First-principles data

r2SCAN+rVV10 run on MgSiAs2(001) covered by VRh3(100) (remark: this method failed a lab check: work of separation) finished: work of separation = 3.26 J/m²